{"formula": "FrLi2As", "sg": "Pmmn", "xc": "DFT (PBEsol)", "volume per atom [A^3/atom]": 27}
{"formula": "ScInN2", "sg": "P3m1", "xc": "MACE-MPA-0 (machine-learned potential)", "volume per atom [A^3/atom]": 15}
{"formula": "PbSn3Zn2Rh8Fe2", "sg": "#139", "xc": "DFT (r2SCAN)", "volume per atom [A^3/atom]": 15}
{"formula": "W6SrS8", "sg": "#148", "xc": "DFT (r2SCAN)", "remark": "doubtful: the cell's symmetry or starting geometry may have kept it from a lower structure", "volume per atom [A^3/atom]": 19}
{"formula": "Al4SrBaS4Se4", "sg": "#21", "xc": "DFT (r2SCAN)", "volume per atom [A^3/atom]": 27}
{"formula": "RbK2Tl3I6", "sg": "C2/m", "xc": "TPSS", "volume per atom [A^3/atom]": 47}
{"formula": "Ga5AlP2As4", "sg": "#12", "xc": "SevenNet-l3i5 (machine-learned potential)", "volume per atom [A^3/atom]": 19}
{"formula": "Bi2CaSrO6", "sg": "#146", "xc": "PBEsol+D3", "volume per atom [A^3/atom]": 16}